## Ni3Si4 (space group R-3m), B(i)
r²SCAN results
remark: with one Ni atom pushed out of its site
relaxation volume of one B interstitial: 3.0 Å3

## Ni5Ge2 (space group P63cm)
r²SCAN results
magnetic moment per atom: 0.00 μ_B/atom

## Ni2Sn (space group P63/mmc), C(i)
r²SCAN results
relaxation volume of one C interstitial: 15.3 Å3
change in total magnetic moment of the cell on adding one C atom: 0.00 μ_B

## Li4MgAl (space group Immm)
r2SCAN+rVV10 results
bulk elastic modulus: 28 GPa

## TaBe12 (space group I4/mmm), (101)-oriented surface
r²SCAN results
remark: on the first side of (101), next to Be and Ta
dissociation barrier of adsorbed H2 (r2SCAN): 0.02 eV
r²SCAN co-adsorption energy of adjacent H2 fragments: -1.27 eV
ETS for H2 dissociation in r2SCAN: -0.80 eV

## CdIn2SnAs4 (space group I-42m), start: HSE06
GW (G₀W₀@HSE06) results
calculated E_gap: 0.60 eV

## Ta2W2O11 (space group R-3m)
r2SCAN+rVV10 results
cell volume per atom: 15.3 Å^3/atom

## Cd4ZnSe5 (space group I-4)
r²SCAN results
D_calc: 5.51 g/cm3
energy relative to competing phases: 4 meV per atom
crystal binding energy relative to isolated atoms: 2.62 eV/atom